{"compound": "AlF adsorbed on Ru(0001)", "method": "optB88-vdW//rev-vdW-DF2", "remark": "the same calculation in rev-vdW-DF2 missed its lab check on binding energies", "harmonic free energy of adsorption at 10 Pa (200 °C) [eV]": -1.69, "harmonic free energy of adsorption at 10 Pa (300 °C) [eV]": -1.46, "harmonic free energy of adsorption at 10 Pa (400 °C) [eV]": -1.24}
{"compound": "gaseous Se(OMe)", "system": "name: methoxoselenium", "method": "ωB97M-V//ωB97X-D3(BJ)", "Se 4p share of the orbital emptied by vertical ionization [%]": 92, "O 2p share of the orbital emptied by vertical ionization [%]": 5, "root-mean-square radius of the orbital emptied by vertical ionization [Å]": 1.4}
{"compound": "dehydrated amorphous SiO₂ with strained, exposed Si sites and 1.4 free OH/nm²", "system": "surface Si atom (bonded to 3 O, and to N of the adsorbate; 1.4 Å below the adsorbate-free surface's top heavy atom) beside reacted Ta(NMe2)5 (split into C8H24N4Ta (on O) and C2H6N (on Si)), coverage 0.69 per nm²", "method": "r2SCAN on r2SCAN+rVV10 geometries", "remark": "one small patch, and a learned potential made the glass; the surface is metastable, as it has a lower form; other products may be lower", "Bader charge of Si (ground state) [e]": 3.20, "Bader charge of Si (with the core hole, counting its charge) [e]": 3.40}
{"compound": "WOF₄* + Al* → WOF₃* + AlF* step on the (110) surface of W", "method": "RPBE//rev-vdW-DF2", "remark": "this method puts whole depositions too far uphill", "reaction energy (each species adsorbed separately) [eV]": -1.84}
{"compound": "Y-substituted polar orthorhombic Hf₀.₅Zr₀.₅O₂ with Y on 6.25% of cation sites and 1.56% of the O sites vacant to compensate it", "system": "stress-free, one quasi-random Hf15Zr15Y2O63 cell", "method": "r2SCAN+rVV10", "density [g/cm³]": 8.018, "effective polar phonon frequency [cm-1]": 304}
{"compound": "antiparallel bilayer of PtSe2 on HfS2 midway between AbC AcB and AbC BaC stacking", "system": "sites lettered from the bottom, anions in capitals, strained to a common lattice", "method": "rev-vdW-DF2", "remark": "not checked against measurements", "electrostatic potential step (vacuum above minus below) [mV]": -26.7}
{"compound": "amorphous In-Ga-Zn-O (In:Ga:Zn = 1:3:2)", "system": "In atom (neighbours O at 2.07, 2.12, 2.14, 2.19 and 2.33 Å; nearest metal Ga at 3.00 Å; 2.27 Å from the defect) at an O vacancy (charge +1; the missing O was bonded to 2 In and 2 Zn; nearest metals In at 1.9 Å, In at 2.3 Å, Zn at 2.3 Å, Zn at 2.4 Å and Zn at 3.4 Å)", "method": "r2SCAN", "remark": "a learned potential made the glass; this form is never the stable one in HSE06", "net s spin on the atom (in its PAW sphere) [electrons]": 0.008, "net p spin on the atom (in its PAW sphere) [electrons]": -0.001, "net d spin on the atom (in its PAW sphere) [electrons]": 0.001}
{"compound": "cubic Cu", "space_group": "Fm3̄m, cubic", "system": "substitutional S-S pair on Cu sites, 108-site supercell, 3.58 Å apart, on lattice sites 3.57 Å apart, sharing 4 host neighbours", "method": "r2SCAN", "remark": "this method missed its lab check on indium's pairs in Cu and Ag; the interaction reaches far, so further shells and periodic images may matter", "binding energy (positive if they attract) [eV]": 0.146}
{"compound": "single gas-phase pair of neutral Mg and Te atoms", "system": "lowest electronic state found, classical scattering by the repulsive part of the potential, Mg striking Te at rest, by laboratory energy", "method": "scalar-relativistic r2SCAN", "remark": "not checked against measurements; the basis may hold a barely bound electron too tightly", "nuclear stopping cross section (at 3571 eV) [eV Å²]": 523}
{"compound": "CH₃CH(C)NCHCNC(CH₂)CH₂* + O* → CH₃CH(C)NCHCNC(CH)CH₂* + OH* step on the (111) surface of Ni", "method": "harmonic transition-state theory on RPBE//rev-vdW-DF2", "log10 of the forward rate constant in s⁻¹ (200 °C, per site at unit coverages)": -4.5, "log10 of the forward rate constant in s⁻¹ (300 °C, per site at unit coverages)": -1.4, "log10 of the forward rate constant in s⁻¹ (400 °C, per site at unit coverages)": 0.8, "log10 of the backward rate constant in s⁻¹ (300 °C, per site at unit coverages)": 3.9}
{"compound": "adsorbed CHCN on Si-terminated NiSi₂(111)", "method": "rev-vdW-DF2", "shortest bond from adsorbate C to surface Si [Å]": 1.88, "shortest bond from adsorbate N to surface Si [Å]": 1.83, "C-H bond length within the adsorbate [Å]": 1.09, "C-C bond length within the adsorbate [Å]": 1.33, "C-N bond length within the adsorbate [Å]": 1.22}
{"compound": "product complex (PC) for the ligand exchange SiF₄(g) + Al(CH₃)₃(g) → SiF₃CH₃(g) + Al(CH₃)₂F(g)", "system": "singlet", "method": "PW6B95-D3(BJ)//ωB97X-D3(BJ)", "remark": "not checked against measurements", "enthalpy at 298 K relative to the separated reactants [kJ/mol]": -116.3}
{"compound": "clean a-InGaZnO₄ slab", "system": "O atom (in ClMoO2; bonded to Mo) of reacted MoO2Cl2 (split into ClMoO2 (on Ga and O) and Cl (on Zn)), coverage 0.86 per nm²", "method": "r2SCAN ΔSCF on r2SCAN+rVV10 geometries", "remark": "not checked against measurements; one small patch, and a learned potential made the glass; other products may be lower; less sure, as electrons probably drifted into a level that the hole pulls down", "core-level O 1s binding-energy shift (relative to O bonded to Mo in gaseous MoO2Cl2) [eV]": -0.65, "final-state (screening) part of the O 1s shift (relative to O bonded to Mo in gaseous MoO2Cl2) [eV]": -1.31}
{"compound": "near-interfacial nitrogen vacancy in the Al₂O₃/GaN(0001) system", "system": "6.2 Å into the GaN from interface 2, the N face, (000-1), of GaN against Al2O3, at a site bonded to 4 Ga", "method": "HSE06", "remark": "one site in one model", "net spin moment (charge state +3) [μB]": 0.00, "shortest distance across the vacancy, Ga-Ga (charge state +3) [Å]": 3.87}
{"compound": "gaseous tBu", "system": "name: tert-butyl radical", "method": "binary-encounter-Bethe (BEB) theory on Hartree-Fock orbitals with an ωB97M-V threshold", "remark": "not checked against measurements", "total electron-impact ionization cross section at 50 eV [Å²]": 10.4, "total electron-impact ionization cross section at 70 eV [Å²]": 11.0, "total electron-impact ionization cross section at 100 eV [Å²]": 10.7, "total electron-impact ionization cross section at 200 eV [Å²]": 8.42, "total electron-impact ionization cross section at 500 eV [Å²]": 4.90, "total electron-impact ionization cross section at 1000 eV [Å²]": 2.96}
{"compound": "wurtzite AlN", "space_group": "P63mc", "system": "C migration by the vacancy mechanism, path: the lowest for long-range travel within one plane, on N's site, paired with a vacancy of N, charge 0", "method": "HSE06", "remark": "not checked against measurements", "migration barrier [eV]": 5.06}